DFT results

Task: estimate the HSE06 hybrid DFT result for Cd2ZnWO6 (space group P21/c).
Answer: lattice constant a 5.381 Å, unit-cell parameter b 5.510 Å, c 9.482 Å, ρ 8.167 g/cm³, average nearest-neighbor distance 2.004 Å and angle between the a and c axes of the conventional cell 124.5 deg